Computed values

Formula, Symmetry, Theory, Heat of formation [eV per atom]
Sn2Hf6C, "Fm-3m, cubic", r²SCAN, -0.43
Pd2ZnNa2O6, "C2/m, monoclinic", r²SCAN, -1.15
Ga4Ir3, "R-3m, rhombohedral", r²SCAN, -0.44
Co4SnSb12, Im-3, r²SCAN, -0.05
MnFr2Cl5, "I4mm, tetragonal", r2SCAN+U+rVV10, -1.80
SnNiCe, "P6_3/mmc, hexagonal", r²SCAN, -0.57
LuO2H2Br, "Pnma, orthorhombic", r2SCAN+rVV10, -2.18
BaYCuCoO5, P4mm, r2SCAN+U, -2.32